First-principles data

- Nb6Mo5Ti [Immm, #71]: PET-OMat-S (machine-learned potential) VRH shear modulus G 42.27 GPa, isotropic Young's modulus in the Voigt–Reuss–Hill (VRH) scheme 118.2 GPa, Hill-averaged Poisson ratio 0.398, polycrystalline longitudinal sound velocity 5.324 km/s, shear sound speed (polycrystalline) 2.188 km/s, Debye temperature from elastic constants 286.7 K